DFT results

r²SCAN predicts that rhombohedral O₆Sc₂SnSr in R3 has a m_h* (harmonic average over directions) of 2.108 m₀.

vdW-DF3-opt1 predicts that monoclinic Pb₄SSeTe₂ in Cm (remark: doubtful) has a m_h* (harmonic average over directions) of 0.120 m₀.

PBEsol predicts that monoclinic Na₂S₄SbSc in P2/m (remark: doubtful) has a m_h* (harmonic average over directions) of 0.387 m₀.

r2SCAN+rVV10 gives monoclinic As₂Ba₃Cu₂O₂Sr in Pm a m_h* (harmonic average over directions) of 0.384 m₀ and an energy relative to the composition-weighted average of Ba₂CuAsO and Sr₂CuAsO in their P21/m forms of 15.65 meV/atom.

r²SCAN predicts that orthorhombic BaSe₃Sr₃Te in Pmmm has a m_h* (harmonic average over directions) of 0.484 m₀, an isotropic shear modulus μ (Hill approximation) of 25.57 GPa, a VRH-averaged elastic modulus E of 63.31 GPa, an energy relative to the composition-weighted average of Ba₄Se₃Te and Sr₄Se₃Te in their Pmmm forms of 5.940 meV/atom, a ν_VRH of 0.238 and a longitudinal sound speed in the polycrystalline material of 3.997 km/s.

SOGGA gives rhombohedral Cr₂K₂O₈Sr in R3̄m (remark: doubtful) a m_h* (harmonic average over directions) of 2.521 m₀.

r²SCAN predicts that Zn2SnSiAs4 in I-42m has a m_h* (harmonic average over directions) of 0.107 m₀.

r2SCAN+D4 gives trigonal BiCsF₆Hg in P312 (remark: doubtful) a m_h* (harmonic average over directions) of 5.208 m₀.